Calculated properties

Within PBEsol at r2SCAN's lattice, Si on Ga's site next to interstitial O in β-Ga2O3 [C2/m] (charge -1, at a 4-fold site of Ga, C1 symmetry, local vibrational mode: the 3rd highest of 3) (remark: its lab check passed, but had no case like this; the structure may be metastable in r2SCAN; may lie within the host's longitudinal optical band) is found to have a harmonic vibrational wavenumber of 810 1/cm.

a wurtzite-type Zn0.67Mg0.33O(0001) capacitor with V-terminated VN(111) electrodes at zero bias (8 cation planes thick, ordered alloy with zigzag chains of the rarer cation, rock-salt VN strained to fit the film, single domain) was studied in r2SCAN+rVV10 (remark: not checked against measurements), where its algebraically smaller principal strain of the electrode made commensurate with the film (compression negative) equals -3.2 % and its major principal strain imposed on the electrode to fit the film (positive in tension) equals -3.2 %.